crystal	system	theory	remark	in-plane stress along the cell's 6.92 Å edge (of the equally strained bulk crystal, positive if tensile) [GPa]	in-plane stress perpendicular to the cell's 6.92 Å edge (of the equally strained bulk crystal, positive if tensile) [GPa]	in-plane shear stress magnitude along the cell's 6.92 Å edge (of the equally strained bulk crystal) [GPa]	surface stress along the cell's 6.92 Å edge (positive if tensile) [N/m]	surface stress perpendicular to the cell's 6.92 Å edge (positive if tensile) [N/m]	magnitude of the shear surface stress along the cell's 6.92 Å edge [N/m]
unsupported (101) nanosheet comprising 5 cationic layers of t-HfO$_2$ (P42/nmc)	indexed on a 3.6 × 3.6 × 5.2 Å cell, at -3% biaxial strain, bare	r²SCAN+rVV10	not checked against measurements	0.11	6.47	0.01	-0.89	-4.16	0.02